{"compound": "GaAs", "space_group": "F4̄3m", "system": "P_As at the Ga-core Lomer edge dislocation, Burgers vector 1/2⟨110⟩, line along ⟨110⟩, glide plane (001), core structure: 5/7 ring, one defect per 16.0 Å of line", "method": "HSE06 on r2SCAN geometries", "remark": "the same calculation in r2SCAN missed its lab check in Si; the crystal between the cell's cores is strongly sheared", "defect–dislocation binding energy at EF = EV + 0.28 eV, positive for attraction [eV]": 0.20, "defect–dislocation binding energy at EF = EV + 0.69 eV, positive for attraction [eV]": 0.20}